With r²SCAN, we obtain for RbPd₂S₂ (No. 139) a net moment of 0.00 μB/atom.

Calculations on LaNiF₇ (No. 4) with r²SCAN+U yield a net moment of 0.00 μB/atom.

Calculations on NaErCl₄ (No. 13) with r²SCAN (remark: 4f moments left out) yield a net moment of 0.00 μB/atom.

With r²SCAN+rVV10, we obtain for SrTiO3 (R-3c) a net moment of 0.00 μB/atom.

With r²SCAN+rVV10, we obtain for AgNbTe₂ (No. 186) a net moment of 0.00 μB/atom.

Calculations on RhIn₃ (No. 136) with r²SCAN yield a net moment of 0.00 μB/atom.

Calculations on Ra2BaTiO5 (I4/mcm) with r²SCAN yield a net moment of 0.00 μB/atom.

With r²SCAN, we obtain for Ca₄GeSbF (No. 107) a net moment of 0.00 μB/atom.

With PBEsol, we obtain for ZrWRu₂P₂ (No. 11) a net moment of 0.00 μB/atom.

Calculations on Sr2Ca9O11 (C2/m) with r²SCAN yield a net moment of 0.00 μB/atom.

Calculations on Ni2RhPd2 (I4mm) with r²SCAN yield a net moment of 0.71 μB/atom.

With r²SCAN, we obtain for LaPd₃ (No. 194) a net moment of 0.00 μB/atom.

With r²SCAN+rVV10, we obtain for CsSbO₃ (No. 148) a net moment of 0.00 μB/atom.

Calculations on Cu₂AlRhO₄ (No. 166) with r²SCAN yield a net moment of 0.00 μB/atom.

Calculations on MgAl₂Te₄ (No. 166) with r²SCAN+rVV10 yield a net moment of 0.00 μB/atom.

With r²SCAN, we obtain for BaSc₅Ru₄ (No. 129) a net moment of 0.00 μB/atom.

With r²SCAN, we obtain for Ac₈(AsO₃)₇(AsO₄) (No. 1) a net moment of 0.00 μB/atom.

With r²SCAN, we obtain for IrPtSi₃ (No. 164) a net moment of 0.00 μB/atom.

With r²SCAN, we obtain for PrNi₂P₂ (No. 139) (remark: 4f moments left out) a net moment of 0.00 μB/atom.

With r²SCAN, we obtain for CaPdH (P4/mmm) a net moment of 0.00 μB/atom.

With r²SCAN+rVV10, we obtain for Na2Tb2ThCl12 (P1) (remark: 4f moments left out) a net moment of 0.00 μB/atom.

Calculations on Pt3TlPb2 (P6/mmm) with r²SCAN yield a net moment of 0.00 μB/atom.

Calculations on Pb7HgI16 (C2/m) with rev-vdW-DF2 yield a net moment of 0.00 μB/atom.

With PBE, we obtain for ReBe₂ (No. 227) a net moment of 0.00 μB/atom.

Calculations on CsSrI3 (Pm-3m) with r²SCAN+rVV10 yield a net moment of 0.00 μB/atom.

Calculations on RbBaNiF₇ (No. 9) with r²SCAN+U yield a net moment of 0.00 μB/atom.

Calculations on KNaHgO₂ (No. 129) with r²SCAN yield a net moment of 0.00 μB/atom.

Calculations on Rb₂BaW₂O₈ (No. 166) with r²SCAN yield a net moment of 0.00 μB/atom.

Calculations on TaCo₂Ni (No. 12) with r²SCAN yield a net moment of 0.33 μB/atom.

With r²SCAN+rVV10, we obtain for SrCaBe₄As₄ (No. 164) a net moment of 0.00 μB/atom.

Calculations on TbTh₂Al₆ (No. 65) with r²SCAN (remark: 4f moments left out) yield a net moment of 0.00 μB/atom.

With r²SCAN+rVV10, we obtain for Be₂Ga₂S₅ (No. 81) a net moment of 0.00 μB/atom.